Simulation summary

Compound	Case	Theory	Remark	Core-level Si 2p binding-energy shift (relative to the mean line inside the Si) [eV]	Initial-state part of the Si 2p shift (relative to the mean line inside the Si) [eV]	Final-state (screening) part of the Si 2p shift (relative to the mean line inside the Si) [eV]
SiO2 on Si(001)	Si atom (bonded to 4 O at 1.60 to 1.62 Å; 5.6 Å into the amorphous SiO2 from the interface) (the lower in binding energy of 2 such) in a stack	PBEsol ΔSCF on HSE06 geometries	atoms' shifts narrowly missed their lab check; one small model of the interface; the frozen core made Si's shifts 12% too large in test molecules; includes this model's interface dipole	3.66	1.26	2.40